Hf4AlP in I422, No. 97, (100) surface plane, 9.8 Å film by r2SCAN -> surface energy 2.51 J/m²
Mg2Zn5O7 in R-3m, No. 166, aluminum atom occupying a zinc lattice site (site 2 of 3), 20% Al by r2SCAN (remark: doubtful) -> net spin moment of the cell 0.100 μB, largest spin moment on one atom 0.031 μB
Ti6VRh5 in Cmmm, No. 65, (010) surface plane, 6.4 Å film by r2SCAN (remark: doubtful) -> density of states within about 0.2 eV of the Fermi level 0.860 states/eV per atom
Fe14AlSi in P4/mmm, Cr substituting for Fe (site 3 of 5), 1 in 28 by PBEsol (remark: doubtful) -> substitution energy 0.20 eV
ordered ZnS0.2Se0.4Te0.4 in I-4m2, No. 119, (100) surface plane, 8.2 Å film by PET-OMAD-S (machine-learned potential) -> surface energy 0.34 J/m²
Ti2NiPd5 in I4/mmm, No. 139 by r2SCAN -> volume 14.3 Å³ per atom
Pb2TiRuO6 in Pm, No. 6 by r2SCAN (remark: doubtful: the gap is so narrow that the bands may be inverted) -> hole mass (harmonic mean over directions) 1.616 m_e
Ta3Mo2 in R-3m, No. 166, vanadium atom occupying a tantalum lattice site (next to 7 Mo and 7 Ta), 1 in 21 by r2SCAN -> density of states within about 0.4 eV of the Fermi level 0.747 states/eV per atom
stannite-type Cu2ZnSiTe4, vanadium atom occupying a zinc lattice site, 1 in 5 by r2SCAN -> substitution energy 0.90 eV
Hf3ZrO in Pm-3m, No. 221, nitrogen atom occupying an oxygen lattice site, 12.5% N by r2SCAN -> lattice constant a 4.508 Å, mean distance from the doped site to its 6 nearest neighbours 2.231 Å, change in volume per atom 0.103 %
Ta4Nb5 in I4/mmm, No. 139, (100) surface plane, 14.7 Å film by HSE06 -> theoretical band gap 0.00 eV
Nb2MoVS8 in P-6m2, No. 187, antimony atom occupying a sulfur lattice site (site 1 of 4), 3.12% Sb by r2SCAN+D3(BJ) -> lattice constant a 3.243 Å, lattice constant c 24.79 Å, mean distance from the doped site to its 3 nearest neighbours 2.928 Å, change in volume per atom 0.787 %
HfGeO4 in P4/nbm, (100) surface, 5.1 Å film by r2SCAN+D3(BJ)-ATM -> ionization potential 7.69 eV
Ta4Co5 in I4/mmm by HSE06 -> theoretical band gap 0.00 eV
ordered ZrIn0.5Al0.5 in I-4m2, No. 119, (100) surface plane, 4.1 Å film by TM -> work function 3.81 eV
ScTiSi in P4/nmm, No. 129 by PET-OMat-S (machine-learned potential) (remark: without LO-TO splitting) -> highest zone-center phonon frequency 313 cm⁻¹